Simulation summary

reaction MoH2Cp2* → MoH2(cyclo[CCHCHCHCH])(Cp)* + H* on Mo(321) precovered with 10.8 H per nm², 1.67 nm² cell; r2SCAN+rVV10//rev-vdW-DF2 (remark: the same calculation in rev-vdW-DF2 missed its lab check on clean surfaces' barriers); transition-state level on the energy profile, with the gas-phase reactant as zero -3.13 eV; coverage-induced shift of the transition-state energy from its clean-surface value, both relative to the gas phase 1.50 eV
step CH3CH2I* → CH3CHI* + H* on hfac-precovered Ru(0001) (1.3 hfac/nm²), 1.59 nm² cell, hfac: hexafluoroacetylacetonate; optB88-vdW//rev-vdW-DF2 (remark: the same calculation in rev-vdW-DF2 missed its lab check on clean surfaces' barriers; any barrier to entering the layer is left out; only an estimate, as no saddle converged; further bonds break past the saddle); transition-state level on the energy profile, with the gas-phase reactant as zero -1.06 eV